According to GGA-PBE, a two-dimensional crystal of NbSn₃S₈ (remark: doubtful: the cell and its end members may not have kept one structure) has an alloy formation energy referenced to the corresponding SnS₂ and NbS₂ sheets of 53.67 meV atom⁻¹.